First-principles data

CsCl-type MnNi by SevenNet-0 (machine-learned potential) (remark: without LO-TO splitting) => top optical phonon 209 cm-1
intermetallic SnIn (C2/m) by GGA-PBEsol (remark: doubtful: the k-mesh, or the interpolation on it, may be too coarse) => density of states within about 0.4 eV of the Fermi level 0.481 states/eV per atom
indium gallium aluminum phosphide (InGaAl2P4) (P3m1), biaxial ε_∥ = -1.5%, (0001) plane by GGA-PBEsol => volume 21.1 Å³/atom
orthorhombic HfSrO3 (Pnma) by PET-OMat-S (machine-learned potential) => volume 13.9 Å³/atom